Computed values

gallium bismuth phosphide Ga$_{2}$BiP in I-42d, Cd interstitial defect / a hydrogen-like model (on r2SCAN+rVV10's band mass) (remark: a hydrogen-like estimate) / donor level below the CBM: 0.00 eV / depth of the defect's deepest level from the nearer band edge: 0.01 eV
Gd2S3-type Y2O3 in Pnma, interstitial C / r2SCAN, against HSE06's band edges / donor level below the CBM: 0.81 eV / depth of the defect's deepest level from the nearer band edge: 1.49 eV
Sr2La2O5 in Cmce, interstitial C / r2SCAN, against HSE06's band edges / donor level below the CBM: 2.03 eV / acceptor ionisation energy (E$_{A}$ − E$_{V}$): 3.29 eV / depth of the defect's deepest level from the nearer band edge: 2.03 eV
N$_{3}$SO$_{2}$F in Cc, C on the N site / r2SCAN+rVV10, against HSE06's band edges / donor level below the CBM: 5.14 eV / acceptor ionisation energy (E$_{A}$ − E$_{V}$): 2.97 eV / depth of the defect's deepest level from the nearer band edge: 2.97 eV / defect luminescence band maximum: 2.38 eV / classical capture barrier height in the configuration coordinate diagram: 1.94 eV